{"compound": "Rb4Ag2BiSb", "space_group": "Amm2", "method": "r2SCAN+rVV10", "cell volume per atom [Å³/atom]": 37.6}